Crystal; Space group; System; Theory; Remark; Result
Lu2S; P63mc, hexagonal; -; SevenNet-l3i5 (machine-learned potential); without LO-TO splitting; maximum zone-center phonon frequency (no LO-TO splitting) 216 cm^-1
NaLuPo2; R-3m; +2.4% uniaxial strain along [11-20]; HSE06 hybrid DFT; -; calculated electronic band gap 1.67 eV
ordered Hf0.75Zr0.25O2; I-42m, tetragonal; -; DFT (PBEsol); -; "VRH shear modulus G 76.11 GPa; E_VRH 202.9 GPa; maximum zone-centre vibrational frequency of the computational cell 706.8 cm^-1; alloy formation enthalpy from the P42/nmc parent compounds HfO2 and ZrO2 0.666 meV per atom; Poisson's ratio (Voigt–Reuss–Hill average) 0.333"
InNi2Mg; P4/mmm, tetragonal; -; vdW-DF-cx; -; cell volume per atom 14.5 Å³/atom
CsBrF6; R-3m, rhombohedral; with the lattice vectors of CsClF6; r2SCAN meta-GGA; -; "lowest zone-centre optic mode frequency (negative when imaginary) 53.28 cm^-1; ⟨ε∞⟩ 2.344; static refractive index n(0) averaged over directions 1.531; optical anisotropy Δn (ne − no) 0.002"
Sn2AuSb; R-3m, rhombohedral; -; PET-OMAD-S (machine-learned potential); -; formation enthalpy -0.07 eV per atom
L12 SnNi3; Pm-3m, cubic; -; DFT (PBEsol); -; "DOS within ~0.2 eV of EF 0.690 states/eV per atom; Fermi-surface average of vF 1.482 10⁵ m/s"
ordered Zr0.5Ti0.5Ta2Mo3; C2/m, monoclinic; P = 2.5 GPa; WC; -; DOS within ~0.4 eV of EF 1.012 states/eV per atom
YAgS2; P-3m1; on the lattice of YAgSe2; r2SCAN meta-GGA; -; "lowest zone-centre optic mode frequency (negative when imaginary) -50.48 cm^-1; ⟨ε∞⟩ 6.614; static refractive index n(0) averaged over directions 2.572; optical anisotropy Δn (ne − no) -0.039"
ordered HfSe2Br1.5Cl0.5; P1, triclinic; -; rVV10; -; cell volume per atom 27.4 Å³/atom
AlMg3Ba2; R-3m, rhombohedral; -; mBEEF; -; DOS within ~0.2 eV of EF 0.815 states/eV per atom
Ba4P2O; Cmce; +1% biaxial strain in the (001) plane; B1WC; -; "calculated minimum direct band gap 1.667 eV; strain energy per atom 0.782 meV per atom; mean in-plane stress (negative in compression) 0.590 GPa"
CdPb4Te5; I4/m, tetragonal; -; mBJ; -; harmonic mean of the directional hole effective masses 0.241 m_e
Ga3Rh2Ba; P6/mmm, hexagonal; -; SevenNet-0 (machine-learned potential); -; cell volume per atom 19.8 Å³/atom
Ca3MgO4; P-43m, cubic; with the lattice vectors of MgCd3O4; HSE06 hybrid DFT; -; calculated minimum direct band gap 4.629 eV
ordered Ga0.5Al0.5As0.75Sb0.25; Cmm2, orthorhombic; -; GFN1-xTB (tight binding); -; elastic Debye temperature θD 254.9 K
Cd5Au; P-62m, hexagonal; -; r2SCAN meta-GGA; without LO-TO splitting; maximum zone-center phonon frequency (no LO-TO splitting) 150 cm^-1
VCdAg2Te4; I-42m, tetragonal; ε = -1.5% along [001], all other strain components zero; N12; -; "DOS within ~0.2 eV of EF 0.381 states/eV per atom; spin polarization near the Fermi level 97.94 %; maximum local spin moment 1.087 μ_B; strain energy per atom 1.248 meV per atom; uniaxial stress σ (positive in tension) -0.773 GPa"
NiIr5; P4/mmm, tetragonal; (110) in-plane biaxial strain of +2%; HSE06 hybrid DFT; -; "DOS within ~0.2 eV of EF 0.695 states/eV per atom; strain energy per atom 20.72 meV per atom; mean in-plane stress (negative in compression) 11.75 GPa"
Ga3AgAs2Se2; P-4m2, tetragonal; -; PET-MAD-S 1.6+D3(BJ) (machine-learned potential); -; lowest zone-centre optic mode frequency (negative when imaginary) 35.94 cm^-1
CaAu2SiTe4; I-42m, tetragonal; -; mBJ; -; me* 0.12 m_e
Fr2CsH3; I4/mmm; -; DFT (PBEsol); -; static dielectric constant ε0 11.3
ordered Mg0.4Cd0.4Zn0.2Te; R3m, rhombohedral; shear strain of +2.25% between the [0001] and [1-100] directions; DFT (PBEsol); doubtful; "⟨ε∞⟩ 7.513; static refractive index n(0) averaged over directions 2.741"
MoGe; Cmcm, orthorhombic; with the lattice vectors of MoSi; r2SCAN meta-GGA; -; "average nearest-neighbor distance 2.425 Å; ⟨dNN⟩ (Ge site, 9-fold coordination) 2.573 Å"